Simulation summary

1. Li-Mg-In-Sn compound LiMg4InSn in P4/mmm: PBEsol total magnetic moment per atom 0.00 μB/atom
2. Na2InSn in P4/mmm: r2SCAN+rVV10 total magnetic moment per atom 0.00 μB/atom
3. CdHSeF in P6cc: r²SCAN total magnetic moment per atom 0.00 μB/atom
4. Ac-Au-Bi compound AcAuBi2 in P4/nmm: r2SCAN+rVV10 total magnetic moment per atom 0.00 μB/atom
5. Y-Ag-Sn compound YAgSn in P6_3mc: r²SCAN total magnetic moment per atom 0.00 μB/atom
6. Sr-Cu-Cd compound Sr4Cu4Cd in P-3m1: r²SCAN total magnetic moment per atom 0.00 μB/atom
7. Sr2CdBr2Cl4 in C2: r2SCAN+D3 total magnetic moment per atom 0.00 μB/atom
8. silver scandium sulfide AgScS2 in I4_1md: r²SCAN total magnetic moment per atom 0.00 μB/atom
9. LiBa(CO3)F in P-6c2: HSE06+D3 total magnetic moment per atom 0.00 μB/atom
10. Na2ZnSiO4 in Pc: r2SCAN+rVV10 total magnetic moment per atom 0.00 μB/atom
11. barium silver hydride BaAgH3 in Pm-3m: r²SCAN total magnetic moment per atom 0.00 μB/atom
12. Ca2ScAsS2 in I4/mmm: HSE06 total magnetic moment per atom 0.00 μB/atom